Computed values

rubidium tetraperoxotantalate (Rb3Ta(O2)4) (No. 121) by DD-r²SCANH with spin-orbit coupling => excess of the least direct gap over the band gap by DD-r2SCANH 0.16 eV
S3SeZn4 (No. 215) by DD-r²SCANH with spin-orbit coupling => excess of the least direct gap over the band gap by DD-r2SCANH 0.00 eV
S2TeY2 (No. 71) by DD-r²SCANH with spin-orbit coupling => excess of the least direct gap over the band gap by DD-r2SCANH 0.33 eV
Mg2HgCdS4 (I-42m) by DD-r²SCANH with spin-orbit coupling => excess of the least direct gap over the band gap by DD-r2SCANH 0.00 eV
H14SiC4N2F6 (No. 2) by DD-r²SCANH => excess of the least direct gap over the band gap by DD-r2SCANH 0.02 eV
Nd2O4Pt (No. 64) by DD-r²SCANH (remark: 4f levels left out) => excess of the least direct gap over the band gap by DD-r2SCANH 0.00 eV
Na2S4SiZn (No. 82) by DD-r²SCANH with spin-orbit coupling => excess of the least direct gap over the band gap by DD-r2SCANH 0.00 eV
In3S6Sc (No. 141) by DD-r²SCANH with spin-orbit coupling => excess of the least direct gap over the band gap by DD-r2SCANH 0.07 eV
Ga2PSb (No. 122) by DD-r²SCANH with spin-orbit coupling => excess of the least direct gap over the band gap by DD-r2SCANH 0.03 eV
aurivilliusite (Hg2IO) by DD-r²SCANH with spin-orbit coupling => excess of the least direct gap over the band gap by DD-r2SCANH 0.19 eV
indium pyrosilicate (In2Si2O7) (No. 12) by DD-r²SCANH with spin-orbit coupling => excess of the least direct gap over the band gap by DD-r2SCANH 0.13 eV
AgAsF6O2S (No. 14) by DD-r²SCANH with spin-orbit coupling => excess of the least direct gap over the band gap by DD-r2SCANH 0.00 eV
O12P2STaY (No. 9) by DD-r²SCANH with spin-orbit coupling => excess of the least direct gap over the band gap by DD-r2SCANH 0.00 eV
Al2CS (No. 122) by DD-r²SCANH => excess of the least direct gap over the band gap by DD-r2SCANH 0.00 eV
ZnBe3Te4 (I-42m) by DD-r²SCANH with spin-orbit coupling => excess of the least direct gap over the band gap by DD-r2SCANH 0.00 eV
Ba4B11O20F (Cmc21) by DD-r²SCANH with spin-orbit coupling => excess of the least direct gap over the band gap by DD-r2SCANH 0.00 eV